Simulation summary

formula & space group & system & theory & remark & result \\
\hline
cubic CsO4Cl & F-43m & (001) surface, 12.1 Å film & r2SCAN & - & electron affinity 1.1 eV \\
W$_2$Mo$_2$S$_5$Se$_3$ & Cm & - & PBE+D3(BJ) & - & volume 18 Å³/atom \\
Ag$_2$CuAl & I$\bar{4}$m2 & - & EAM (force field) & - & lowest optical phonon at the zone centre (negative if imaginary) 127.7 cm⁻¹ \\
KMgBi(1 0 0) surface & P4/nmm & 4.9-Å-thick slab & r2SCAN & - & mean distance to the nearest neighbour 3.052 Å; distance between the film's outermost nuclei 3.062 Å; shortest distance between two atoms 2.850 Å \\
WMoTe$_4$ & Cm & 2D sheet, thickness 1 layer & PBE0@PBE & - & computed smallest direct gap 2.285 eV \\
CdSnO$_3$ & - & film with its surfaces parallel to the (0001) planes, roughly 15 angstroms thick, using the ordered phase's crystallographic axes, outermost cadmium atoms replaced by magnesium & PBE+D3 & - & ionization energy 6.1 eV \\
TiGeO4 & Cmmm & (010) surface, 12.9 Å film & PBE+U & doubtful: it includes the strain energy of another functional's geometry & surface energy 0.9 J/m2 \\
GdSb & - & film with its surfaces parallel to the (001) planes, film thickness ~9 Å & LDA & doubtful & density of states within about 0.2 eV of the Fermi level 0.258 states/eV per atom; spin polarisation near the Fermi level -30.22 % \\